Within PET-OMat-S (machine-learned potential), Cs2Au2HfSe4 (cesium gold hafnium selenide) [C222] is found to have a shear modulus (VRH average) of 13.35 GPa, a polycrystalline Young's modulus (Hill) of 33.28 GPa, a Poisson's ratio (Voigt–Reuss–Hill average) of 0.246, a longitudinal acoustic velocity (polycrystalline average) of 2.450 km s⁻¹, a speed of sound (shear waves, polycrystal) of 1.422 km s⁻¹ and a Debye temperature from elastic wave velocities of 147.6 K.
Within PET-OMat-S (machine-learned potential), the Fe-Co-Ni compound Fe5Co2Ni [I4/mmm] is found to have a second-order elastic constant C44 of 118.4 GPa, a Poisson's ratio (Voigt–Reuss–Hill average) of 0.315, a longitudinal acoustic velocity (polycrystalline average) of 5.676 km s⁻¹, a speed of sound (shear waves, polycrystal) of 2.948 km s⁻¹ and a Debye temperature from elastic wave velocities of 434.9 K.
Zn5CdS5Se [P3m1] was studied in vdW-DF3-opt2, where its volume equals 21.0 Å3/atom.
the W-Co-Zn compound WCo2Zn [P4/mmm] was studied in HISS+SOC, where its theoretical electronic band gap equals 0.00 eV.
Within GGA-PBEsol, HfSi3O8 [C2/m] is found to have a volume of 8.9 Å3/atom.
Within mBJ, CaAg2SnSe4 [I-42m] (on the lattice of CaAg2SnS4) is found to have a theoretical electronic band gap of 1.75 eV.
Within PET-MAD-S 1.6 (machine-learned potential), Pb4SrTe5 (lead strontium telluride) [R-3m] is found to have a volume of 35.5 Å3/atom.
Al2Ba4Ge2AsP [Pm] was studied in r2SCANh, where its theoretical lowest direct bandgap equals 1.040 eV and its median energy of optical excitations equals 2.893 eV.